DFT results

EuGaSn (P63/mmc); r2SCAN meta-GGA; formation energy -0.7 eV/atom
monoclinic CdSbI (P2_1/m); r²SCAN+rVV10; bulk modulus 14 GPa
monoclinic LiSrAsS3 (P2_1/c); r2SCAN meta-GGA; ΔE(VB1–VB2) 0.03 eV
SrYMg2 (P4/mmm); r2SCAN meta-GGA; CIE L* 74; redness (a*) 5; CIELAB b* (+ yellow, − blue) -5; C*ab 7
orthorhombic Ag2AsO4 (Fddd); r2SCAN meta-GGA; silver site moment 0.26 μ_B; oxygen site moment 0.11 μ_B
trigonal lanthanum scandium nickel silicide (LaScNi2Si2) (P-3m1); r2SCAN meta-GGA; 5d-projected electron count per La site in the occupied bands 2.1; occupied La 5d band center relative to the Fermi level -2.23 eV; 4f-projected electron count per La site in the occupied bands 0.2; occupied La 4f band center relative to the Fermi level -1.52 eV; 3d-projected electron count per Sc site in the occupied bands 2.0; occupied Sc 3d band center relative to the Fermi level -2.54 eV
monoclinic Na2BiAsTe4 (P2/m); r²SCAN+rVV10 shifted to the HSE06 gap; principal refractive index at 589 nm (axis nearly normal to the ab plane) 4.49; index of refraction along b at a wavelength of 589 nm 5.76; index of refraction at 5° to the a-axis for a wavelength of 589 nm 5.74
orthorhombic Y-Cu compound Y3Cu11 (Immm); r2SCAN meta-GGA; 4d-projected electron count per Y site in the occupied bands 2.3; occupied Y 4d band center relative to the Fermi level -2.65 eV; 3d-projected electron count per Cu site in the occupied bands 9.7; occupied Cu 3d band center relative to the Fermi level -3.18 eV
ThCu4Si3 (P4/mmm); r2SCAN meta-GGA; bare Drude plasma energy 5.12 eV; lowest bare plasma energy over all polarisations 3.84 eV; lowest plasmon energy 16.20 eV; solar absorptance at zero transmittance 44 %; luminous transmittance T_lum for a 10 nm thin film 23 %; hyperbolic window width 0.00 eV
rhombohedral lanthanum gold aluminum silicide (La2AuAl6Si4) (R-3m); r2SCAN meta-GGA; mean Bader atomic volume of lanthanum 23.3 Å3; mean Bader atomic volume of gold 38.8 Å3; mean Bader atomic volume of aluminum 8.4 Å3; mean Bader atomic volume of silicon 34.1 Å3
triclinic C16H15 (P-1); r²SCAN+rVV10; shortest C–H bond length 1.09 Å; NN C–C separation 1.39 Å
La3Zn2 (I4/mmm); r2SCAN meta-GGA; bulk modulus 38 GPa